SnGe7Si4 (P1) was studied in r²SCAN, where its average bond length from Sn to its 4 closest atoms equals 2.589 Å.

K3RbSn2As4 (Cm) was studied in HSE06, where its average bond length from Sn to its 4 closest atoms equals 2.633 Å.

Sn3Al2SiO11 (No. 1) was studied in rVV10, where its average bond length from Sn to its 4 closest atoms equals 1.981 Å.

Within HSE06, Sn3AlC3N (No. 6) is found to have an average bond length from Sn to its 4 closest atoms of 2.145 Å.